DFT results

HSE06 with spin–orbit coupling run on SbSiSe3 (space group R-3), holes finished: (PF/τ)_max (300 K) = 5.1 ×10¹⁰ W/(m K² s), (PF/τ)_max (600 K) = 15 ×10¹⁰ W/(m K² s), (PF/τ)_max (900 K) = 30 ×10¹⁰ W/(m K² s)
r2SCAN run on C12H6N2O4Pb (space group Pmn2_1, orthorhombic) finished: powder SHG coefficient = 2.14 pm/V, d_max for E(2ω) ∥ E(ω) = 3.92 pm/V, Miller's ratio = 0.108 pm/V
r2SCAN+rVV10 run on Ag2HgSiSe4 (space group I-42m, tetragonal) (remark: has imaginary modes) finished: largest imaginary phonon frequency = -13 1/cm, ω_max = 425 1/cm, maximum ω_LO(Γ) = 419 1/cm
r2SCAN+U run on spinel CoCr2O4 (space group Fd-3m, cubic) finished: magnetic moment per atom = 0.43 μB/atom; vs expt.: saturation moment per atom 0.0257 μB (spinel, 0 K)
r2SCAN run on Ca2Bi2O2Se3 (space group C2/m) finished: max. polar LO freq. = 559 1/cm
PBEsol with spin–orbit coupling run on CaCu5-type SrPt5 finished: phonon energy ħω below which 50% of the resistivity ρ(77 K) arises = 9.4 meV
r2SCAN run on Sr3Ga3Ge2NbO14 (space group P321) finished: ΔE_f = -2.56 eV/atom
HSE06 run on BaSrW2O8 (space group I-4m2, tetragonal) finished: ε_∞ = 2.83, refractive index = 1.68, refractive index anisotropy (Δn) = 0.087, reflectance R (hν < E_g) = 0.065, electronic polarizability volume = 19.7 Å³ per formula unit
r2SCAN run on Ca3AlN3 (space group Cmce), at 600 K finished: a-axis lattice thermal conductivity of a single 100 nm grain = 2.0 W/(m K), κ_L along b in a single 100 nm grain = 2.5 W/(m K), intragrain lattice thermal conductivity along c for a grain size of 100 nm = 2.2 W/(m K)
r2SCAN run on Sr3Al2P4 (space group C2/c, monoclinic), absolute temperature 600 K finished: phonon frequency below which 50% of the heat is carried for a grain size of 100 nm = 47 1/cm, phonon frequency below which 90% of the heat is carried for a grain size of 100 nm = 175 1/cm
r2SCAN+U run on CoAuO2 (space group R-3m, rhombohedral) finished: frequency of the strongest IR mode = 603 1/cm, IR intensity of the most intense mode = 1248 km/mol, total IR intensity = 1481 km/mol, max. polar LO freq. = 699 1/cm
r2SCAN run on BiIn2IrO8 (space group Cmmm), at 600 K finished: phonon frequency below which 50% of the heat is carried = 68 1/cm, phonon frequency below which 90% of the heat is carried = 193 1/cm